DFT results

At the LAK on r2SCAN geometries level, an O atom (bonded to 3 In; 3.40 Å from the defect) at interstitial H (charge +1; as a hydroxyl; nearest metals Zn at 2.4 Å, In at 2.7 Å, In at 2.9 Å, Zn at 2.9 Å and In at 2.9 Å) in amorphous InGaZnO4 (remark: such values missed their lab check; a learned potential made the glass; includes a lasting rearrangement of the glass) shows a ¹⁷O quadrupole coupling C_Q (eQV_zz/h) of 3.11 MHz.